Relaxed structures from a DFT study of the Ga vacancy at the Ga core of the Frank partial of vacancy type in GaAs (F-43m)

They can include metastable forms and reference structures, such as a clean host or a free molecule. Learned potentials proposed many of the starting structures, and made any amorphous part.

The defect in the dipole's cell (As308Ga307, charge -2, net moment 1 μB), relaxed in r2SCAN:
615
Lattice="21.3215 -21.2769 -1.8854 20.0624 21.2769 1.9412 0 0 16.0337" pbc="T T T"
Ga 29.514 -1.741 -0.108
As 23.97 -11.859 0.048
Ga 26.288 -11.01 0.025
As 26.294 -8.554 0.027
Ga 28.542 -7.577 0.008
As 33.063 -7.443 0.017
Ga 7.865 -6.644 0.042
Ga 35.271 -6.262 0.048
As 21.723 -5.293 0.048
As 28.55 -5.178 0.028
Ga 24.03 -4.514 0.035
As 7.916 -4.172 0.031
As 35.283 -3.739 0.043
Ga 10.28 -3.618 -0.032
Ga 3.354 -2.955 0.029
As 24.084 -2.084 0.018
Ga 26.35 -1.204 0.013
As 3.496 -0.468 0.041
As 37.707 -0.357 0.048
As 19.101 -18.342 0.089
Ga 21.486 -17.573 0.092
As 21.58 -15.11 0.071
Ga 23.937 -14.322 0.058
Ga 16.939 -14.102 0.076
As 17.001 -11.636 0.069
Ga 19.347 -10.94 0.064
Ga 12.428 -10.407 0.076
As 19.385 -8.491 0.061
As 12.447 -7.951 0.088
Ga 21.708 -7.734 0.051
Ga 14.817 -7.39 0.058
As 14.852 -4.958 0.06
Ga 17.202 -4.327 0.063
Ga 30.609 -3.839 0.094
Ga 37.635 -2.855 0.052
As 17.255 -1.909 0.085
Ga 19.578 -1.177 0.053
Ga 12.706 -0.598 0.095
Ga 14.958 2.112 0.215
As 12.6 1.734 0.868
Ga 9.473 7.585 1.783
As 7.358 6.197 1.936
As 14.096 7.651 1.921
As 9.531 10.042 1.869
As 16.31 11.022 1.948
Ga 11.685 11.348 1.904
Ga 27.457 -14.272 2.033
As 27.473 -11.772 2.037
Ga 29.689 -10.608 2.012
As 29.765 -8.153 2.028
Ga 25.156 -7.744 2.039
Ga 31.912 -6.796 2.048
As 25.16 -5.3 2.041
Ga 27.426 -4.371 2.026
As 4.506 -3.836 2.031
Ga 6.895 -3.166 2.033
As 27.71 -1.943 2.042
Ga 22.995 -1.252 2.036
As 7.172 -0.649 2.022
As 34.062 -0.32 2.042
Ga 4.812 0.323 2.02
Ga 38.947 0.452 2.049
Ga 31.85 0.968 2.02
As 22.981 1.179 2.05
Ga 25.293 1.948 2.05
As 4.965 2.826 2.009
As 32.147 3.459 2.019
Ga 7.373 3.619 2.016
Ga 34.528 4.02 2.022
As 25.297 4.357 2.029
As 18.538 4.52 2.044
Ga 27.648 4.906 2.01
Ga 20.829 5.297 2.026
As 34.646 6.511 2.012
As 27.723 7.346 2.001
As 20.845 7.739 1.992
Ga 30.1 7.854 2.006
Ga 23.163 8.468 1.991
Ga 16.341 8.58 1.962
As 30.123 10.315 1.998
As 23.189 10.916 1.979
Ga 25.529 11.595 1.985
Ga 18.615 11.863 1.963
As 25.563 14.046 1.976
As 18.64 14.32 1.953
Ga 20.979 15.102 1.965
As 21.048 17.563 1.957
As 22.675 -18.402 2.101
Ga 17.927 -17.494 2.093
As 25.116 -15.138 2.066
As 18.058 -15.013 2.08
Ga 20.418 -14.272 2.077
As 20.479 -11.809 2.067
As 13.545 -11.341 2.07
Ga 22.816 -11.03 2.056
Ga 15.897 -10.717 2.073
As 22.845 -8.575 2.053
As 15.924 -8.266 2.074
As 8.959 -7.57 2.054
Ga 18.273 -7.618 2.066
Ga 11.31 -6.966 2.063
As 18.3 -5.183 2.07
As 11.326 -4.481 2.069
Ga 20.619 -4.449 2.055
As 31.93 -4.305 2.068
Ga 13.737 -4.116 2.066
Ga 34.069 -2.952 2.052
As 20.684 -2.013 2.061
As 13.71 -1.72 2.075
Ga 16.091 -1.079 2.078
As 16.255 1.313 2.094
Ga 18.525 2.088 2.062
Ga 13.996 5.258 2.126
As 11.569 4.75 2.534
As 12.743 1.498 3.385
As 10.847 6.889 3.659
Ga 12.899 8.28 3.9
As 12.893 10.71 3.915
Ga 15.132 11.769 3.95
As 15.152 14.245 3.938
As 17.509 17.597 3.944
As 19.969 20.878 3.947
Ga 26.277 -11.021 4.045
As 26.286 -8.566 4.046
As 12.448 -7.939 4.045
Ga 28.523 -7.568 4.027
As 33.094 -7.496 4.041
As 28.515 -5.178 4.036
Ga 24.022 -4.534 4.049
Ga 30.57 -3.857 4.039
As 35.307 -3.746 4.048
Ga 3.354 -2.959 4.028
Ga 29.496 -1.708 4.014
Ga 26.357 -1.264 4.046
As 3.501 -0.473 4
Ga 1.16 0.4 3.995
As 30.528 0.479 4.039
Ga 35.351 0.501 4.035
Ga 15.042 2.108 4.029
As 8.551 2.62 4.045
As 35.611 3.039 4.03
Ga 3.744 3.661 3.995
As 28.73 4.098 4.039
As 21.913 4.45 4.039
Ga 31.117 4.461 4.036
Ga 24.22 5.192 4.044
Ga 17.435 5.342 4.047
As 31.205 6.925 4.016
Ga 33.568 7.473 4.018
As 24.27 7.622 4.002
As 17.44 7.776 3.987
Ga 26.613 8.265 3.984
Ga 19.738 8.582 3.999
As 26.642 10.703 3.984
As 19.75 11.032 3.975
Ga 29.016 11.245 3.999
Ga 22.078 11.788 3.983
As 22.122 14.248 3.972
Ga 24.474 14.965 3.982
Ga 17.467 15.127 3.954
Ga 19.873 18.399 3.955
As 19.101 -18.344 4.102
Ga 21.487 -17.579 4.106
As 21.577 -15.115 4.085
Ga 23.933 -14.33 4.074
Ga 16.937 -14.108 4.082
As 23.962 -11.867 4.063
As 16.999 -11.642 4.075
Ga 19.345 -10.945 4.072
Ga 12.434 -10.396 4.059
As 19.382 -8.497 4.07
Ga 21.707 -7.746 4.06
Ga 14.814 -7.371 4.084
Ga 7.859 -6.639 4.059
Ga 35.284 -6.273 4.057
As 21.716 -5.305 4.061
As 14.841 -4.934 4.094
Ga 17.195 -4.325 4.077
As 7.901 -4.164 4.063
Ga 37.649 -2.855 4.062
As 24.08 -2.104 4.055
As 17.245 -1.906 4.068
Ga 19.561 -1.169 4.058
Ga 12.712 -0.788 4.135
As 37.71 -0.357 4.053
Ga 8.248 0.116 4.147
As 26.387 1.128 4.056
As 19.558 1.263 4.095
Ga 21.862 2.012 4.054
As 15.17 4.502 4.088
Ga 10.27 -3.642 4.176
Ga 11.027 3.096 4.248
As 10.353 -1.222 4.815
Ga 28.605 1.804 4.807
Ga 9.557 7.338 5.787
As 9.597 9.88 5.831
As 7.345 6.158 5.901
As 13.992 7.526 5.938
Ga 11.696 11.297 5.925
Ga 27.491 -14.294 6.049
As 27.488 -11.789 6.039
Ga 29.719 -10.653 5.959
As 29.778 -8.183 6.004
Ga 31.911 -6.794 6.029
Ga 27.426 -4.365 6.044
As 31.93 -4.301 6.013
As 4.47 -3.85 6.041
Ga 34.084 -2.969 6.047
As 27.729 -1.939 6.032
As 34.124 -0.351 6.046
Ga 4.664 0.344 6.03
Ga 31.915 0.844 6.047
Ga 25.222 1.908 6.046
As 4.948 2.828 5.999
As 32.146 3.395 6.027
Ga 7.372 3.61 6.017
Ga 34.514 4.011 6.033
As 25.336 4.339 6.028
Ga 27.669 5.044 6.021
Ga 20.812 5.286 6.045
As 34.644 6.503 6.025
As 27.709 7.446 6.009
As 20.857 7.731 6
Ga 30.103 7.874 6.013
Ga 16.251 8.514 5.981
Ga 23.172 8.469 6.01
As 30.13 10.33 6.006
As 23.19 10.914 5.992
As 16.283 10.977 5.962
Ga 25.533 11.579 5.995
Ga 18.592 11.841 5.975
As 25.563 14.035 5.989
As 18.628 14.305 5.963
Ga 20.97 15.094 5.971
As 21.045 17.558 5.962
As 22.687 -18.401 6.114
Ga 17.923 -17.493 6.102
As 25.134 -15.139 6.076
As 18.054 -15.011 6.09
Ga 20.413 -14.271 6.086
As 20.476 -11.808 6.078
As 13.534 -11.32 6.077
Ga 22.812 -11.028 6.068
Ga 15.895 -10.73 6.079
As 22.843 -8.573 6.066
As 15.925 -8.285 6.077
Ga 25.154 -7.739 6.053
As 8.972 -7.579 6.061
Ga 18.271 -7.624 6.076
Ga 11.357 -7.095 6.077
As 25.16 -5.296 6.055
As 18.296 -5.19 6.079
As 11.411 -4.665 6.084
Ga 20.614 -4.455 6.071
Ga 13.749 -4.013 6.102
Ga 6.837 -3.166 6.064
As 20.656 -2.022 6.072
As 13.858 -1.568 6.144
Ga 22.972 -1.263 6.072
Ga 16.211 -1.036 6.093
As 6.923 -0.634 6.083
Ga 38.954 0.45 6.06
As 22.939 1.167 6.056
As 16.055 1.367 6.136
Ga 18.392 2.103 6.085
As 18.509 4.531 6.072
Ga 13.898 5.078 6.073
As 12.105 3.436 6.383
As 10.382 -1.186 7.342
Ga 28.61 1.797 7.284
As 10.701 6.868 7.845
Ga 12.833 8.201 7.941
As 12.876 10.66 7.944
Ga 26.288 -11.01 8.048
Ga 28.543 -7.579 8.022
As 28.554 -5.182 8.028
As 7.916 -4.172 8.048
Ga 30.61 -3.836 7.987
Ga 10.28 -3.618 7.985
Ga 3.354 -2.955 8.047
Ga 26.353 -1.202 8.047
Ga 8.334 0.213 7.962
Ga 1.158 0.401 8.035
As 30.526 0.456 8.035
As 26.383 1.176 8.048
As 8.582 2.828 8.045
As 35.608 3.035 8.038
Ga 3.764 3.662 8.005
As 28.733 4.106 8.006
As 21.92 4.442 8.043
Ga 31.12 4.465 8.016
Ga 24.232 5.156 8.034
As 31.206 6.929 8.016
Ga 33.564 7.488 8.023
As 24.271 7.597 8.02
As 17.447 7.776 7.982
Ga 26.607 8.259 8.03
Ga 19.742 8.58 7.993
As 26.637 10.696 8.011
As 19.75 11.029 7.981
Ga 29.009 11.239 8.01
Ga 15.112 11.754 7.959
Ga 22.074 11.788 7.991
As 15.145 14.239 7.956
As 22.112 14.245 7.98
Ga 24.461 14.956 7.987
Ga 17.464 15.125 7.965
As 17.51 17.598 7.959
Ga 19.879 18.401 7.966
As 19.993 20.881 7.956
As 19.1 -18.343 8.107
Ga 21.486 -17.574 8.11
As 21.58 -15.11 8.089
Ga 23.937 -14.322 8.077
Ga 16.937 -14.102 8.094
As 23.971 -11.859 8.068
As 17 -11.636 8.087
Ga 19.346 -10.94 8.082
Ga 12.425 -10.411 8.094
As 26.295 -8.554 8.055
As 19.384 -8.492 8.08
As 12.445 -7.954 8.106
Ga 21.708 -7.734 8.071
Ga 14.815 -7.392 8.077
As 33.063 -7.445 8.062
Ga 7.865 -6.644 8.06
Ga 35.27 -6.263 8.07
As 21.724 -5.293 8.075
As 14.851 -4.96 8.079
Ga 24.032 -4.513 8.065
Ga 17.201 -4.327 8.088
As 35.282 -3.739 8.073
Ga 37.635 -2.856 8.074
As 24.087 -2.083 8.081
As 17.255 -1.909 8.111
Ga 19.579 -1.177 8.102
Ga 12.705 -0.595 8.113
As 3.496 -0.468 8.059
As 37.705 -0.358 8.067
Ga 35.343 0.499 8.065
As 19.569 1.255 8.057
Ga 21.873 2.005 8.071
As 15.11 4.519 8.117
Ga 17.389 5.344 8.081
Ga 29.509 -1.743 8.191
Ga 14.954 2.114 8.235
Ga 10.729 4.363 8.159
As 12.597 1.736 8.889
Ga 9.473 7.582 9.807
As 14.095 7.651 9.944
As 9.531 10.04 9.898
Ga 11.685 11.347 9.935
Ga 29.685 -10.589 10.035
Ga 27.447 -4.291 10.015
As 4.507 -3.835 10.049
As 27.778 -1.856 9.967
As 7.172 -0.649 10.04
Ga 4.812 0.323 10.037
As 4.966 2.826 10.027
As 32.146 3.459 10.036
Ga 7.373 3.619 10.034
Ga 34.527 4.02 10.041
Ga 27.637 4.903 10.028
Ga 20.829 5.296 10.046
As 7.357 6.196 9.957
As 34.644 6.51 10.029
As 27.717 7.343 10.018
As 20.845 7.738 10.01
Ga 30.095 7.846 10.023
Ga 23.162 8.469 10.014
Ga 16.341 8.581 9.981
As 30.12 10.309 10.015
As 23.188 10.916 9.999
As 16.31 11.022 9.968
Ga 25.527 11.597 10.004
Ga 18.614 11.864 9.982
As 25.563 14.047 9.994
As 18.64 14.32 9.973
Ga 20.978 15.103 9.983
As 21.048 17.564 9.977
As 22.676 -18.402 10.119
Ga 17.928 -17.491 10.11
As 25.116 -15.136 10.084
As 18.06 -15.01 10.097
Ga 20.421 -14.266 10.094
Ga 27.458 -14.268 10.053
As 20.484 -11.801 10.085
As 27.474 -11.766 10.059
As 13.537 -11.352 10.087
Ga 22.82 -11.016 10.074
Ga 15.891 -10.722 10.091
As 22.856 -8.558 10.071
As 15.923 -8.27 10.092
As 29.753 -8.129 10.054
Ga 25.161 -7.7 10.061
As 8.958 -7.573 10.071
Ga 18.273 -7.617 10.086
Ga 11.308 -6.968 10.08
Ga 31.882 -6.74 10.067
As 18.307 -5.183 10.09
As 25.181 -5.249 10.071
As 11.325 -4.483 10.086
Ga 20.626 -4.44 10.09
As 31.859 -4.239 10.065
Ga 13.736 -4.116 10.084
Ga 6.895 -3.165 10.05
Ga 34.032 -2.947 10.067
As 20.719 -2.009 10.09
As 13.707 -1.72 10.093
Ga 16.088 -1.079 10.099
As 34.047 -0.313 10.059
Ga 38.944 0.452 10.069
Ga 31.828 0.975 10.05
As 22.987 1.16 10.064
As 16.256 1.313 10.11
Ga 25.322 1.869 10.142
Ga 18.528 2.086 10.084
As 25.303 4.303 10.057
As 18.538 4.519 10.061
Ga 13.996 5.258 10.146
Ga 23.058 -1.28 10.183
As 11.569 4.748 10.552
As 12.744 1.498 11.404
As 10.849 6.887 11.68
Ga 12.898 8.282 11.924
As 12.892 10.713 11.943
Ga 28.502 -7.515 12.044
Ga 3.354 -2.958 12.045
Ga 29.269 -1.638 12.036
As 3.501 -0.472 12.017
Ga 1.16 0.4 12.012
Ga 15.044 2.106 12.046
As 35.611 3.04 12.048
Ga 3.745 3.663 12.012
As 28.693 4.039 12.041
As 31.185 6.901 12.034
Ga 33.553 7.458 12.036
As 24.271 7.608 12.018
As 17.441 7.775 12.005
Ga 26.61 8.26 12.003
Ga 19.738 8.582 12.015
As 26.641 10.698 12.002
As 19.75 11.031 11.992
Ga 29.014 11.241 12.016
Ga 15.132 11.772 11.97
Ga 22.077 11.791 12
As 15.149 14.248 11.962
As 22.122 14.25 11.989
Ga 24.474 14.966 11.999
Ga 17.465 15.128 11.973
As 17.505 17.598 11.966
Ga 19.87 18.4 11.974
As 19.967 20.878 11.965
As 19.102 -18.343 12.118
Ga 21.487 -17.576 12.123
As 21.579 -15.112 12.101
Ga 23.934 -14.324 12.091
Ga 16.939 -14.103 12.098
As 23.963 -11.859 12.08
As 17.006 -11.635 12.091
Ga 26.275 -11.004 12.062
Ga 19.354 -10.93 12.088
Ga 12.43 -10.402 12.076
As 19.401 -8.478 12.086
As 26.282 -8.546 12.063
As 12.446 -7.944 12.061
Ga 21.729 -7.706 12.076
As 33.07 -7.456 12.058
Ga 14.813 -7.373 12.101
Ga 7.858 -6.64 12.075
Ga 35.271 -6.26 12.074
As 21.775 -5.259 12.078
As 28.492 -5.12 12.053
As 14.841 -4.936 12.11
Ga 17.195 -4.325 12.093
Ga 24.066 -4.349 12.065
As 7.901 -4.165 12.079
Ga 30.504 -3.734 12.055
As 35.28 -3.736 12.065
Ga 37.631 -2.854 12.079
As 17.249 -1.906 12.083
As 24.429 -1.927 12.076
Ga 19.571 -1.176 12.074
As 37.703 -0.355 12.07
As 30.513 0.468 12.064
Ga 35.341 0.502 12.052
As 26.357 0.848 12.093
As 19.566 1.259 12.11
Ga 21.876 2.004 12.069
As 8.552 2.619 12.062
As 21.914 4.444 12.054
Ga 31.088 4.428 12.051
As 15.171 4.5 12.105
Ga 24.226 5.171 12.058
Ga 17.435 5.341 12.064
Ga 10.27 -3.643 12.192
Ga 12.709 -0.788 12.152
Ga 8.247 0.116 12.165
Ga 11.029 3.094 12.267
As 10.351 -1.223 12.832
Ga 28.542 1.722 12.811
Ga 9.556 7.347 13.803
As 9.596 9.894 13.848
As 7.346 6.16 13.918
Ga 11.685 11.327 13.942
Ga 29.714 -10.632 13.97
As 29.766 -8.157 14.013
Ga 31.88 -6.738 14.043
Ga 23.033 -1.29 13.958
Ga 4.665 0.344 14.046
Ga 25.233 1.838 14.005
As 4.949 2.828 14.016
As 32.145 3.396 14.043
Ga 7.374 3.612 14.034
Ga 34.513 4.013 14.048
As 25.337 4.293 14.033
Ga 27.659 5.017 14.024
As 34.645 6.505 14.042
As 27.705 7.425 14.022
As 13.995 7.523 13.956
As 20.858 7.73 14.016
Ga 30.097 7.863 14.031
Ga 16.252 8.513 13.998
Ga 23.172 8.469 14.02
As 30.126 10.322 14.023
As 23.19 10.914 14.006
As 16.285 10.977 13.979
Ga 25.533 11.577 14.012
Ga 18.593 11.841 13.992
As 25.563 14.033 14.006
As 18.629 14.305 13.98
Ga 20.97 15.095 13.988
As 21.045 17.559 13.979
As 22.688 -18.401 14.13
Ga 17.924 -17.49 14.117
As 25.135 -15.136 14.091
As 18.056 -15.008 14.105
Ga 20.416 -14.265 14.102
Ga 27.492 -14.289 14.063
As 20.481 -11.8 14.093
As 27.488 -11.782 14.051
As 13.535 -11.32 14.093
Ga 22.816 -11.014 14.083
Ga 15.896 -10.728 14.095
As 22.853 -8.556 14.08
As 15.928 -8.284 14.092
Ga 25.158 -7.696 14.064
As 8.971 -7.58 14.077
Ga 18.274 -7.62 14.089
Ga 11.357 -7.096 14.093
As 18.304 -5.188 14.092
As 25.177 -5.246 14.059
As 11.411 -4.666 14.1
Ga 20.623 -4.446 14.069
Ga 27.441 -4.282 14.084
As 31.859 -4.233 14.05
Ga 13.748 -4.014 14.117
As 4.471 -3.85 14.057
Ga 6.837 -3.166 14.08
Ga 34.048 -2.964 14.067
As 20.69 -2.017 14.075
As 27.792 -1.848 14.137
Ga 16.208 -1.038 14.104
As 6.923 -0.634 14.1
As 34.113 -0.345 14.066
Ga 38.953 0.451 14.075
Ga 31.901 0.85 14.056
As 22.934 1.149 14.076
Ga 18.396 2.101 14.094
As 18.51 4.53 14.087
Ga 13.9 5.074 14.091
Ga 20.813 5.285 14.058
As 13.856 -1.569 14.159
As 16.058 1.366 14.151
As 12.106 3.434 14.403
Ga 28.599 1.788 15.295
As 10.382 -1.187 15.359
As 10.703 6.872 15.857
As 12.876 10.665 15.949
Ga 8.334 0.212 15.979
Ga 3.765 3.663 16.021
As 28.731 4.098 16.016
Ga 31.117 4.462 16.031
Ga 24.232 5.159 16.023
As 31.205 6.926 16.034
Ga 33.564 7.488 16.04
As 24.271 7.599 16.025
As 17.449 7.775 15.998
Ga 12.833 8.206 15.952
Ga 26.61 8.252 16.043
Ga 19.744 8.579 16.008
As 26.638 10.691 16.025
As 19.751 11.028 15.997
Ga 29.008 11.238 16.025
Ga 15.112 11.757 15.973
Ga 22.075 11.788 16.005
As 15.143 14.242 15.966
As 22.113 14.244 15.996
Ga 24.461 14.955 16.003
Ga 17.462 15.126 15.98
As 17.507 17.598 15.97
Ga 19.877 18.402 15.981
As 19.992 20.881 15.972
Ga 1.158 0.402 16.051
As 30.524 0.458 16.056
Ga 35.346 0.5 16.076
As 26.372 1.172 16.064
As 19.567 1.256 16.072
Ga 21.869 2.006 16.069
As 8.583 2.828 16.061
As 35.609 3.037 16.053
As 21.92 4.443 16.058
As 15.113 4.516 16.134
Ga 17.391 5.344 16.095
Ga 10.729 4.368 16.175
